Computed values

r²SCAN+rVV10 with HSE06 band edges predicts that a cubic CdSe(110)/InTaO4(110) heterostructure has a VBM of CdSe relative to InTaO4 of 1.96 eV and a CBM of CdSe relative to InTaO4 of -2.01 eV.
hybrid DFT (HSE06) gives a CuBr(100)/MgGeP2(001) heterostructure (remark: this method missed its lab check) a VBM of CuBr relative to MgGeP2 of 1.00 eV and a CBM of CuBr relative to MgGeP2 of 1.10 eV.
hybrid DFT (HSE06) predicts that an AlGaAs2(100) [zincblende (110)]/CuBr(110) heterostructure (remark: not checked against measurements) has a VBM of AlGaAs2 relative to CuBr of 0.63 eV and a CBM of AlGaAs2 relative to CuBr of 0.22 eV.
r²SCAN+rVV10 with HSE06 band edges gives a CaIn2P2(0001)/Li2CN2(101) heterostructure a VBM of CaIn2P2 relative to Li2CN2 of 2.78 eV and a CBM of CaIn2P2 relative to Li2CN2 of -1.00 eV.
r²SCAN+rVV10 with HSE06 band edges predicts that R-3m Ba3P2O8(01-15) on I-4 ZnAl2Se4(100) has a VBM of Ba3P2O8 relative to ZnAl2Se4 of 0.26 eV and a CBM of Ba3P2O8 relative to ZnAl2Se4 of 4.09 eV.
hybrid DFT (HSE06) gives an InP(110)/InAs(110) heterostructure a VBM of InP relative to InAs of -0.43 eV.
r²SCAN+rVV10 gives a CdZnTe2(112) [zincblende (110)]/AgAlTe2(110) heterostructure, fit 2 (remark: not checked against measurements) a VBM of CdZnTe2 relative to AgAlTe2 of -0.01 eV and a CBM of CdZnTe2 relative to AgAlTe2 of -0.47 eV.
r²SCAN+rVV10 with HSE06 band edges gives an Y3TaO7(110)/CaMg2As2(0001) heterostructure a VBM of Y3TaO7 relative to CaMg2As2 of -3.45 eV and a CBM of Y3TaO7 relative to CaMg2As2 of -0.23 eV.